1. HfTa$_3$C$_2$ (space group Pm): DFT (r2SCAN) magnetic moment per atom 0.00 μB per atom